GGA-PBEsol run on Al3NAs2 (space group P-3m1) (remark: without LO-TO splitting) finished: highest zone-center phonon = 390 cm⁻¹
r²SCAN run on sodium lead lanthanum bromide (NaPbLaBr6) (space group P3) finished: elastic constant C33 = 43.01 GPa, elastic constant C44 = 20.84 GPa, Poisson's ratio (Hill average) = 0.303, longitudinal speed of sound in a polycrystal = 3.080 km/s, transverse speed of sound in a polycrystal = 1.637 km/s, elastic Debye temperature = 176.8 K